Computed values

At the MS-PBEl level, intermetallic MgPt<sub>6</sub>Bi (P4/mmm) shows a density of states within about 0.4 eV of the Fermi level of 0.520 states/eV per atom.